Ba2LuPO6 in Fm-3m ((001) biaxial strain, ε = +0.8%) was studied in PBEsol, where its static dielectric constant equals 21.9.